Formula, Space group, Method, Result
Ac1 Be1 Ge1 H1, "P3m1, no. 156", r²SCAN, "electron DOS mass m_de 3.7 m_e; CB effective density of states at 300 K 1.8e+20 cm^-3; splitting between the lowest and second-lowest conduction bands 1.65 eV; m_h* 0.29 m_e; m*_DOS,h 0.49 m_e; N_V (300 K) 8.5e+18 cm^-3"
Ga1 Mn1 O8 Pa2, "C2/m, no. 12", r²SCAN, mean atomic volume 12.9 Å^3/atom
Co1 Pt1 Si4, "P4/mmm, no. 123", r²SCAN, "L* value 64; CIELAB a* (+ red, − green) 4; b* coordinate in CIELAB colour space -6; C*_ab 7"
B6 Nb1 Ti2 V2, "Cmmm, no. 65", r²SCAN, "ε″ (interband, 3 eV) 18; ε″ (interband, 5 eV) 9.8"